formula & case & theory & remark & result \\
\hline
aqueous cleavage of the Si-F bond of Si(OSiH3)(OH)2-F (a cluster model of fluorinated SiO2) by acid hydrolysis with H3O⁺ & associative pathway, 3 additional explicit waters, etchant concentration 1 mol/L & DLPNO-CCSD(T)/CBS//B3LYP-D4 plus ωB97M-V/SMD solvation & this method missed its lab check; the change with temperature is unreliable; probably too high, as the hydronium must stay beside the bond & log10 of the Eyring rate constant per bond (s⁻¹) at 80 °C and 1 M etchant -5.5; log10 of the Eyring rate constant per bond (s⁻¹) at 160 °C and 1 M etchant -4.1 \\
amorphous In-Zn-O with In:Zn = 2:1 & In atom (bonded to 5 O at 2.01 to 2.31 Å), pristine structure from quench run 1 & HSE06 on r2SCAN geometries & such values missed their lab check, which had only other elements; a learned potential made the glass & C_Q (e²qQ/h) of ¹¹⁵In -269 MHz \\